Formula, Symmetry, System, Functional, Remark, Result
Ta, Im-3m, Bi on Ta's site, RPBE + defect scattering theory, -, residual resistivity in the dilute limit 7.57 μΩ cm per at.%
CH3OH* on mixed Ru/Si-terminated RuSi(110) (CsCl structure), -, -, detailed balance with unit sticking on r²SCAN+rVV10//rev-vdW-DF2, the same calculation in rev-vdW-DF2 missed its lab check on binding energies, log10 of the desorption rate constant in s⁻¹ (200 °C) 9.2; log10 of the desorption rate constant in s⁻¹ (300 °C) 10.4; log10 of the desorption rate constant in s⁻¹ (400 °C) 11.1
Mg on In's site with added H near the interface of amorphous HfO2 on amorphous In2O3, -, 3.0 Å into the amorphous In2O3 from interface 1, DFT-HSE06, one site in one model; its depth differs with its charge, net spin moment (charge state +2) 0.00 μB
amorphous oxide with a metal composition of In:Ga:Zn = 10:1:1, -, "In atom (neighbours O at 2.19, 2.20, 2.24, 2.24 and 2.24 Å; H at 1.85 Å; nearest metal In at 3.28 Å; 1.85 Å from the defect) at interstitial H (charge -1; as H on metal; nearest metals In at 1.9 Å, In at 2.3 Å, In at 2.9 Å, Ga at 3.1 Å and Ga at 3.4 Å)", DFT-r2SCAN, "such values missed their lab check, which had only other elements; a learned potential made the glass; usually not the lowest form at this charge", quadrupole coupling C_Q of ¹¹⁵In 233 MHz; field-gradient asymmetry η 0.79
"MFM capacitor at V = 0 (film: Pca21 Hf0.5Zr0.5O2 (001), both electrodes: TiN (111) with Ti termination)", -, "8 cation planes thick, ordered alloy, rock-salt TiN strained to fit the film, abrupt single-domain model, polarization counted from cubic fluorite, with 1/2 F added for each outermost cation at its top interface, polarized away from the top interface, at the interface that the polarization points away from", r²SCAN+rVV10, not checked against measurements, greatest height of the film's O beyond its outermost cations 1.74 Å
diamond cubic silicon, Fd-3m, "S on a lattice site, global-minimum configuration found for each charge state", DFT-HSE06, -, relaxation volume (charge 0) -1.4 Å³; slope of the formation energy with tensile biaxial strain in the (001) plane (charge 0) 10 meV/%; slope of the formation energy with tensile strain under uniaxial stress along [110] (charge 0) 5 meV/%
amorphous Ga-Zn oxide (Ga:Zn = 1:2), -, "O atom (bonded to 1 Ga and 3 Zn; 3.60 Å from the defect) at interstitial H (charge -1; as H on metal; nearest metals Zn at 1.6 Å, Zn at 1.8 Å, Ga at 2.8 Å, Ga at 2.9 Å and Ga at 3.1 Å)", LAK on r²SCAN geometries, such values missed their lab check; a learned potential made the glass; usually not the lowest form at this charge, quadrupole coupling C_Q of ¹⁷O 3.03 MHz
clean W(110) single-crystal surface, -, "ordered monolayer of the thiol C4H10S (R-SH → RS* + ½ H2, R = butyl), 4.04 molecules/nm², 2 per cell", r²SCAN+rVV10 on rev-vdW-DF2 geometries, this kind of calculation missed its lab check; such changes were mostly too negative, change in work function on coating -2.29 eV
the gas-phase ion-pair formation e⁻ + IrBr(CO)3 → IrBr(CO)2⁻ + CO⁺ + e⁻, -, -, B2GP-PLYP-D3(BJ)//ωB97X-D3(BJ), not checked against measurements, thermochemical threshold energy at 0 K 13.37 eV
V_O near the a-SiO2/a-InGaZnO4 interface, -, 0.7 Å from interface 2 on the amorphous InGaZnO4 side, HISS, one site in one model; one charge is only metastable; the glass itself may hold the carrier; a lower structure may be missing; the same calculation in HSE06 missed its lab check, transition level above valence band of amorphous InGaZnO4 (+2/+1) 4.19 eV; transition level above valence band of amorphous InGaZnO4 (+2/0) 3.94 eV
amorphous InGaZnO4, -, "Ga atom (neighbours O at 1.85, 1.85 and 1.90 Å; H at 1.60 Å; nearest metal Zn at 3.05 Å; 1.6 Å from the defect) at an O vacancy holding one H (charge +1; as H on metal; the missing O was bonded to 1 Ga and 2 Zn; nearest metals Ga at 1.7 Å, Zn at 2.2 Å, Zn at 2.3 Å, Ga at 3.2 Å and Ga at 3.4 Å)", DFT-r2SCAN, such values missed their lab check; a learned potential made the glass, quadrupole coupling C_Q of ⁷¹Ga -12.7 MHz; field-gradient asymmetry η 0.58
reaction Ti(Cp)* → Ti(cyclo[CCHCHCHCH])* + H* on Si-terminated C49-TiSi2(021) (axes a < c < b), -, -, r²SCAN+rVV10//rev-vdW-DF2, the same calculation in rev-vdW-DF2 missed its lab check, activation barrier from the adsorbed reactant 2.10 eV